DFT (r2SCAN) run on Si4C3Ge [Pmn21], P substituting for C (site 1 of 3), 1 in 12 finished: lattice constant a = 3.298 Å, lattice constant b = 5.780 Å, lattice constant c = 10.94 Å, mean distance from the doped site to its 4 nearest neighbours = 2.204 Å, change in volume per atom = 4.115 %
hybrid DFT (HSE06) run on CaMnC2O6 [R-3], Ag substituting for Ca, 1 in 4 (remark: doubtful: it includes the strain energy of another functional's geometry) finished: substitution energy = 7.90 eV
PET-OMat-S (machine-learned potential) run on Ta3NbSn8 [P422] finished: bulk modulus = 85 GPa
hybrid DFT (HSE06) run on Sc2ZrO [Cmmm], neutral O vacancy, 36-atom cell finished: density of states within about 0.4 eV of the Fermi level = 0.657 states/eV per atom
DFT (LDA) run on GaSBr [Pmn21], lead-on-gallium substitution, 1 in 8 (remark: doubtful: it includes the strain energy of another functional's geometry) finished: substitution energy = 1.87 eV
r2SCAN+SOC run on WTi3Mo2C6 [C2/m], (110) surface, 8.6 Å film (remark: doubtful: it includes the strain energy of another functional's geometry) finished: surface energy = 2.31 J/m2
hybrid DFT (HSE06) run on Zr2Zn3Al3 [Pmmm], scandium-on-zirconium substitution, 1 in 8 (remark: doubtful) finished: substitution energy = 0.28 eV
LDA+U run on VPtSe4, phosphorus-on-selenium substitution (site 3 of 4) in a sheet, 12.5% P finished: ionization energy = 5.23 eV